Crystal, Symmetry, Case, Method, Ionization potential [eV]
GaGeTe, R-3m, (0001) surface, r²SCAN+D4, 5.17